First-principles data

crystal  symmetry  system  theory  result
Cs2KRhCl6  Fm-3m  -  PBEsol  average electron effective mass 0.83 m_0
Y2NiO4  I4/mmm  -  HSE06  computed bandgap 2.71 eV
Ti2TaCu6  P6/mmm  at 6 GPa  LDA  D(E) averaged from about 0.2 eV below to about 0.2 eV above E_F 0.483 states/eV per atom
LuGe3  Cmcm  -  PET-MAD-S 1.6 (machine-learned potential)  atomic volume 19.6 Å^3/atom